* α-Al2O3 (R-3c, rhombohedral), interstitial fluorine atom (F(i)), defect charge of -1: PBEsol fluorine–aluminum distance for the 2 closest aluminum neighbors 1.81 Å, force constant k of the F–Al stretch (2 nearest Al atoms) 6.7 eV/Å², fluorine–oxygen distance for the 6 closest oxygen neighbors 2.19 Å, force constant k of the F–O stretch (6 nearest O atoms) 8.9 eV/Å²